First-principles data

GGA-PBEsol predicts that KMgAgTe2 [I-4m2] has a formation energy of -0.73 eV/atom. MACE-MPA-0 (machine-learned potential) gives AlHfSc2N [P4/mmm, no. 123] a formation energy of -1.03 eV/atom. HSE06 predicts that Mn2YGeSi [I4mm, no. 107] (remark: doubtful) has a formation energy of -0.55 eV/atom. MS2 predicts that AlGaZn2Y [Imm2, no. 44] (remark: doubtful: it includes the strain energy of another functional's geometry) has a formation energy of -0.47 eV/atom. r²SCAN+rVV10 gives Pb2VBr6 [C2/m, no. 12] a formation energy of -1.31 eV/atom. PET-OMAD-S (machine-learned potential) predicts that CdPb3Se2STe [Cm] has a formation energy of -0.39 eV/atom. PET-MAD-S 1.6 (machine-learned potential) predicts that RuIrW2 [Cmmm, no. 65] has a formation energy of -0.13 eV/atom. r²SCAN+rVV10 gives NiHfSi4 [R-3m, no. 166] a formation energy of -0.36 eV/atom. r²SCAN gives Cd5Mg3C4 [P-43m, no. 215] a formation energy of 0.67 eV/atom. PET-OMat-S+D3(BJ) (machine-learned potential) gives Hg4SSeTe2 [I-42m] a formation energy of -0.12 eV/atom. BEEF-vdW gives InCu3Zr4 [P4/mmm, no. 123] a formation energy of -0.11 eV/atom. r²SCAN+D3(BJ) gives HgIn2Te2Se2 [P2] a formation energy of -0.47 eV/atom. HSE06 predicts that GaCdMg2Ba [I4mm, no. 107] has a formation energy of -0.28 eV/atom. HSE06 predicts that Sb3S2 [I4/mmm, no. 139] (remark: doubtful: it includes the strain energy of another functional's geometry) has a formation energy of 0.24 eV/atom. r²SCAN+rVV10 predicts that Pb8SSe6Te [Cmmm, no. 65] (remark: doubtful: it includes the strain energy of another functional's geometry) has a formation energy of -0.65 eV/atom. PET-OMAD-S (machine-learned potential) predicts that Au3CuBa4 [P-6m2, no. 187] has a formation energy of -0.41 eV/atom. GGA-PBEsol gives YNi2In [P63/mmc] a formation energy of -0.41 eV/atom. SevenNet-l3i5 (machine-learned potential) gives Cu5Mg [P-62m, no. 189] a formation energy of -0.03 eV/atom. GGA-PBEsol gives Pt4ZnNb3 [I4/mmm, no. 139] a formation energy of -0.53 eV/atom. optB88-vdW predicts that HfScY [I4mm, no. 107] has a formation energy of 0.09 eV/atom. PET-OMat-S (machine-learned potential) predicts that AlMoB4 [P6/mmm, no. 191] has a formation energy of -0.17 eV/atom. r²SCAN+SOC predicts that V4Zr3HfN4 [I4mm, no. 107] has a formation energy of -1.36 eV/atom. MACE-MPA-0 (machine-learned potential) predicts that GaSc4B3O12 [P-1, no. 2] has a formation energy of -2.77 eV/atom. r²SCAN-L gives Ca2PdN2 [I4/mmm] a formation energy of -0.67 eV/atom. RPA@r²SCAN gives AgNb2C [R-3m, no. 166] a formation energy of -0.27 eV/atom. GGA-PBEsol predicts that AlGa3AsSbP2 [Pmm2, no. 25] has a formation energy of -0.30 eV/atom. r²SCAN gives Cd5SSe4 [I-4] a formation energy of -0.77 eV/atom. PET-OMAD-S+D3(BJ) (machine-learned potential) predicts that GaInNa2H4 [Amm2, no. 38] has a formation energy of -0.10 eV/atom. optB88-vdW predicts that Zn2TaSi [P4/mmm, no. 123] has a formation energy of 0.00 eV/atom. HSE06 gives MoVC [P21/m] a formation energy of -0.40 eV/atom. PET-OMat-S (machine-learned potential) gives VAuGa2 [P4/mmm] a formation energy of -0.09 eV/atom. GGA-PBEsol predicts that Zr2GeSiO8 [I-4] has a formation energy of -2.90 eV/atom.